First-principles data

Formula; Space group; Method; Result
K4ReO4; C2/m; DFT-r2SCAN; cell volume per atom 19.5 Å³ per atom
NaYTe4; P4/nbm; DFT-r2SCAN; "shear modulus of elasticity 18 GPa; elastic modulus (E) 45 GPa"